Calculated properties

LC-ωPBE-D3(BJ)/SMD//B3LYP-D4 run on aqueous Ta-O scission with F⁻ as the etching species (TaO(OH)2-OTaO(OH)2 cluster for Ta2O5), 1 further explicit water, [etchant] = 1 M, path with the metal binding the incoming group first (remark: this method missed its lab check; in ωB97M-V/SMD it lies below a neighboring minimum, so is no barrier from that side; includes the metal's uptake of water; the metal may hold too few waters; with so few waters the separated reactants lie too high, so the etchant seems too reactive; forms with a further bridge, which can be much lower, were left out) finished: Gibbs free energy change at 25 °C from the separated reactants to transition state 1 (Ta-F bond-forming step) = -39.4 kJ/mol
LC-ωPBE-D3(BJ)/SMD//B3LYP-D4 run on the aqueous cleavage of the Si-C bond of Si(OH)3-CH3 (a cluster model of a low-k organosilicate) by acid hydrolysis with H3O⁺, 4 further explicit waters, etchant at 1 mol/L, dissociative path (remark: this method missed its lab check; a structure keeps a stray imaginary mode; probably too high, as the hydronium must stay beside the bond) finished: Gibbs energy of the first transition state relative to the separated reactants (Si-C breaks and H transfer, 25 °C) = 169.0 kJ/mol